{"formula": "La-Co-Ga compound LaCo2Ga5", "sg": "Immm, #71", "xc": "r2SCAN meta-GGA", "calculated energy band gap [eV]": 0.0}
{"formula": "SrLa2WO7", "sg": "P21/c", "xc": "r2SCAN meta-GGA", "calculated energy band gap [eV]": 3.5}
{"formula": "Cs3NaGe4 (cesium sodium germanide)", "sg": "Cmcm, #63", "xc": "HSE06 hybrid DFT", "calculated energy band gap [eV]": 1.6}
{"formula": "C8H7BaNO5", "sg": "P-1, #2", "xc": "r2SCAN+rVV10", "calculated energy band gap [eV]": 3.0}
{"formula": "CrTi2Se6 (chromium titanium selenide)", "sg": "C2/m, #12", "xc": "HSE06 hybrid DFT", "calculated energy band gap [eV]": 0.0}
{"formula": "Ca4Cu5Ge3 (calcium copper germanide)", "sg": "Cm, #8", "xc": "r2SCAN meta-GGA", "calculated energy band gap [eV]": 0.0}
{"formula": "KAgScCl6 (potassium silver scandium chloride)", "sg": "C2, #5", "xc": "r2SCAN+rVV10", "calculated energy band gap [eV]": 0.6}
{"formula": "Rb2LiVS4 (rubidium lithium vanadium sulfide)", "sg": "Fddd, #70", "xc": "HSE06 hybrid DFT", "calculated energy band gap [eV]": 2.6}